formula; system; theory; remark; ΔVL on adsorption with respect to the adsorbate-free substrate [eV]
silanol-terminated SiO2 (α-cristobalite, (101) face) with 4.9 single ≡Si–OH sites per nm²; reacted N,N'-diisopropyl-N'',N''-dimethylguanidine (turned into C9H22N3 (with H from the slab, with no bond to the surface)), θ = 0.61 nm⁻²; r2SCAN on r2SCAN+rVV10 geometries; other products may be lower; -1.15